Calculated properties

Crystal  System  Theory  Remark  Result
unsupported 8-cation-layer ZrO2 (001) slab cleaved from the tetragonal P42/nmc phase  indexing cell: 3.6 × 3.6 × 5.2 Å, surface substitution: O → 2 F, count on each face: 2 per 26 Å² cell  r2SCAN+rVV10  not checked against measurements; the film left that phase as it relaxed, and what it became depends on the search  excess stress per surface in the direction of the 5.08 Å cell edge (positive values tensile) -5.81 N/m; excess stress per surface transverse to the 5.08 Å cell edge (positive values tensile) 0.94 N/m; absolute in-plane excess shear stress per surface parallel to the 5.08 Å cell edge 0.03 N/m
reaction Al(CH3CH(CH2)CH3)(Me-amd)* → Al(CH3CH(CH2)CH3)* + Me-amd* on Al-terminated RuAl(100)  Me-amd: N,N'-dimethylacetamidinate  harmonic transition-state theory on rev-vdW-DF2  this method missed its lab check on barriers; a lower minimum than the products' lies just after the saddle  common logarithm of the rate constant of the back reaction in s⁻¹ per site, at 300 °C and unit coverages 10.3